## orthorhombic LiSr2Cu3Se4 (Pmn2_1), H at an interstitial site (H_i)
r²SCAN+rVV10, against HSE06's band edges results
defect's donor level, below the conduction-band bottom: 1.52 eV
defect's acceptor level, above the valence-band top: 1.12 eV
defect's deepest level, from the nearer band edge: 0.84 eV

## monoclinic RaPdP (P2_1/c)
GGA-PBEsol results
volume: 26 Å³ per atom